{"formula": "Si5Ge3O16", "sg": "P1", "xc": "SevenNet-l3i5+D3(BJ) (machine-learned potential)", "heat of formation [eV atom⁻¹]": -2.36}